DFT results

La2Co2BC3 (P1) | r²SCAN | theoretical band gap: 0.00 eV
HfTe4 (P4/mcc) | HSE06 | theoretical band gap: 0.00 eV
W2STe3 (Pm), nanosheet, 1 monolayer | r²SCAN+rVV10 | theoretical band gap: 0.00 eV
Sr2Ca2Mg2P2BiSb (Cm) | PBEsol | theoretical band gap: 0.65 eV